First-principles data

MgZr12Al3 (Im-3m) | r²SCAN | mean formation energy of a set of vacancies 2.40 eV
Al4Mo2O9 (C2/m) | r²SCAN+U | calculated density 4.58 g/cm^3 | decomposition energy (negative if stable) 42 meV atom⁻¹
OsRh31Ge16 (Pm) | r²SCAN | elastic shear modulus 78 GPa | tensile modulus 209 GPa
Ca3IrN (Pnma) | HSE | computed min. direct gap 0.26 eV | computed band gap with SOC 0.00 eV
magnesium bismuthate(11-21) slab (P-31m) | r²SCAN | γ_surf 0.61 J/m²
MgHf2N3(150) slab (Immm) | r²SCAN | work function Φ 2.20 eV
Co2Mn3O9 (P-1) | r²SCAN+U | atomic volume 9.1 Å3/atom
PbMg11Te12 (P3m1) | r²SCAN | calculated density 3.99 g/cm^3 | decomposition energy (negative if stable) 33 meV atom⁻¹ | energy of cohesion 3.02 eV per atom
LuBeAl20B41 (P-6) | r²SCAN | calculated density 3.56 g/cm^3 | energy of cohesion 5.36 eV per atom | DOS at EF 0.117 per eV per atom
MgZnTa4O12(110) slab (Cmmm) | r²SCAN | γ_surf 1.21 J/m²
Al3RuO6 (C2) | r²SCAN | bulk modulus B0 258 GPa
Mn2Fe2BSb2 (I4/m) | r²SCAN | atomic volume 14.7 Å3/atom